crystal	symmetry	system	functional	total energy per atom referenced to zero strain [meV per atom]	direction-averaged in-plane stress σip (positive for tension) [GPa]
BaMgOPo	P63mc	+1% biaxial strain in the (0001) plane	r2SCAN+D4	1.578	0.871